Calculated properties

Zn7Al (Fm-3m) by SG4 -> E_form 0.0 eV/atom
Ga6Mo2NbPt2 (Cm) by PBEsol -> E_form -0.2 eV/atom
AsSeTa (Immm) by PBEsol -> E_form -0.6 eV/atom
AlRh2W (P4/mmm) by SCAN -> E_form -0.7 eV/atom
AlAsIn4P4 (R3m) by r2SCAN -> E_form -0.4 eV/atom
In2Li2S6Si (Cc) by LDA (remark: doubtful: it includes the strain energy of another functional's geometry) -> E_form -1.0 eV/atom
HfLi4Zn (F-43m) by vdW-DF-C09 -> E_form 0.3 eV/atom
In2Te3Ti (P2_1/m) by rev-vdW-DF2 -> E_form -0.4 eV/atom
C3CrTaZr (Imm2) by RPA@PBEsol (remark: doubtful: it includes the strain energy of another functional's geometry) -> E_form -0.5 eV/atom
AuSr4Zn3 (Pmm2) by SCAN+rVV10 (remark: doubtful: it includes the strain energy of another functional's geometry) -> E_form -0.4 eV/atom
CGaRe2 (C2/m) by rev-vdW-DF2 (remark: doubtful: it includes the strain energy of another functional's geometry) -> E_form 0.3 eV/atom
Br2HgPb2S2 (C2/m) by SCAN+rVV10 -> E_form -0.7 eV/atom
MoTaW5 (Fmm2) by r2SCAN+rVV10 (remark: doubtful: it includes the strain energy of another functional's geometry) -> E_form 0.0 eV/atom
CoGaHfPd (F-43m) by PBEsol -> E_form -0.5 eV/atom
Ag2AuIn4 (C2/m) by mBEEF (remark: doubtful: it includes the strain energy of another functional's geometry) -> E_form -0.2 eV/atom
Pd5Li2Sb (I4/mmm) by LDA (remark: doubtful: it includes the strain energy of another functional's geometry) -> E_form -0.4 eV/atom
Rb2TeCl4I2 (I4/m) by PET-OMat-S (machine-learned potential) -> E_form -1.3 eV/atom
Mo3Ni4Se16W (C2) by BEEF-vdW -> E_form -0.2 eV/atom
C2H6ISb (Pbca) by rVV10 -> E_form -0.2 eV/atom
BaPbSe3 (I4/mcm) by MS-PBEl (remark: doubtful: it includes the strain energy of another functional's geometry) -> E_form -1.0 eV/atom
Ag2CuNiO4 (P2/m) by vdW-DF (remark: doubtful: it includes the strain energy of another functional's geometry) -> E_form -0.5 eV/atom
Pd4V5W3 (Imm2) by optB88-vdW (remark: doubtful: it includes the strain energy of another functional's geometry) -> E_form -0.1 eV/atom
O5Pb3Si (I4/mcm) by PBEsol -> E_form -1.6 eV/atom
CuGaO6Ti2 (R3) by vdW-DF-cx (remark: doubtful: it includes the strain energy of another functional's geometry) -> E_form -2.5 eV/atom